Compound & Symmetry & System & Theory & Remark & Valence band maximum below the vacuum level [eV] & observed \\
\hline
(110) B1 lithium chloride surface & - & 9.0 Å film & MS2 & - & 6.85 & - \\
ZrO2 & Pca21 & (100) surface, 5.3 Å film & DFT (PBE) & - & 7.33 & - \\
(100) CsO$_{3}$Cl surface & Pmn2$_{1}$ & 16.4 Å film & r2SCAN meta-GGA & - & 6.57 & - \\
ZrGeTe4 & Cmc21 & (110) surface, 7.7 Å film & r2SCAN meta-GGA & - & 4.87 & - \\
(110) germanium surface & Ia$\bar{3}$ & 9.7 Å film, hydrogen-capped & DFT-LDA & - & 3.92 & - \\
BiSb3Se3Te3 & Cm & sheet, 2 layers & PBE+D3(BJ) & doubtful & 4.67 & - \\
(0001) beta-silicon nitride surface & - & 4.4 Å film & DFT (PBEsol) & - & 5.88 & - \\
BiSbS$_{3}$ & R3m & atomically thin sheet, 1 layer & DFT-LDA & doubtful & 6.29 & - \\
SnGeBi$_{4}$Te$_{8}$ & P$\bar{1}$ & atomically thin sheet, 2 layers & DFT-LDA & - & 5.20 & - \\
(001) zinc sulfide surface & P4$_{2}$/mnm & 3.8 Å film & HSE06@PBE & - & 7.30 & ZnS (phase not stated): ionisation energy 7.5 eV (photothreshold) \\
(10$\bar{1}$0) ordered Mg$_{0.5}$Zn$_{0.5}$Se surface & R$\bar{3}$m & 5.5 Å film & PBEsol+D3(BJ) & - & 5.19 & - \\
boron nitride & - & atomically thin sheet & PBE+D4 & - & 5.92 & - \\
3R-MoSSe & - & atomically thin sheet, 2 layers & HSEsol & doubtful & 6.21 & - \\
(110) ordered Zr$_{0.5}$Ti$_{0.5}$O$_{2}$ surface & C2/m & 11.0 Å film & r2SCAN meta-GGA & - & 7.33 & - \\
Ge5SSe2Te2 & Cm & (010) surface, 6.0 Å film & DFT (PBEsol) & doubtful: the cell's symmetry or starting geometry may have kept it from a lower structure & 4.83 & - \\
(100) cubic germanium telluride surface & - & 12.0 Å film & DFT-LDA & - & 4.39 & - \\